First-principles data

1. Si7C5Ge2 (R3m): rVV10 density of states within about 0.4 eV of the Fermi level 0.207 states/eV per atom
2. Cu6AuSn (P-6m2): PBEsol bulk modulus 150 GPa
3. orthorhombic GeSi₂O₆ (C222), (001) biaxial strain, ε∥ = +1.6%, ε⊥ = 0: PBEsol electron effective mass 0.53 m_e
4. Ca2Pd2Ag (C2/c): PBEsol density 6.327 g/cm³, mean distance to the nearest neighbour 2.779 Å, lattice constant a 9.796 Å, lattice constant b 5.517 Å, lattice constant c 8.096 Å, β of the conventional cell 105.9 °